DFT results

orthorhombic Mg3WN3 (magnesium tungsten nitride) [#63] by r2SCAN => density of states at the Fermi level 0.037 per eV per atom
monoclinic Pd2Ag8Au intermetallic [#12] by r2SCAN => density of states at the Fermi level 0.28 per eV per atom
tetragonal Sr2CuTe2F2 [#115] by r2SCAN => density of states at the Fermi level 0.36 per eV per atom
tetragonal BaMnSb2 (barium manganese antimonide) [#139] by r²SCAN+rVV10 => density of states at the Fermi level 0.12 per eV per atom
monoclinic Y6SbTe3S2 [#12] by r²SCAN+rVV10 => density of states at the Fermi level 0.40 per eV per atom
monoclinic ScPd8In2 intermetallic [#12] by r2SCAN => density of states at the Fermi level 0.43 per eV per atom
rhombohedral Sc4Pd2AgZn intermetallic [#166] by r2SCAN => density of states at the Fermi level 0.63 per eV per atom
tetragonal LaMnCuP2 (lanthanum manganese copper phosphide) [#119] by r2SCAN => density of states at the Fermi level 0.21 per eV per atom
tetragonal SrRu4Sn6 intermetallic [#121] by r2SCAN => density of states at the Fermi level 0.54 per eV per atom
orthorhombic Mg5Al2 intermetallic [#72] by r2SCAN => density of states at the Fermi level 0.37 per eV per atom
La2Ir3Al9 [Cmcm] by r2SCAN => density of states at the Fermi level 0.36 per eV per atom
Sr3Pa2PuP6 [C2/m] by r²SCAN+rVV10 => density of states at the Fermi level 0.56 per eV per atom
tetragonal Sc3Mg2Ru intermetallic [#123] by r2SCAN => density of states at the Fermi level 0.40 per eV per atom
rhombohedral NaCd4As3 (sodium cadmium arsenide) [#166] by r2SCAN => density of states at the Fermi level 0.005 per eV per atom
In2GaSn3 [C2/m] by r2SCAN => density of states at the Fermi level 0.45 per eV per atom
tetragonal SrIrCuSi2 (strontium iridium copper silicide) [#119] by r2SCAN => density of states at the Fermi level 0.41 per eV per atom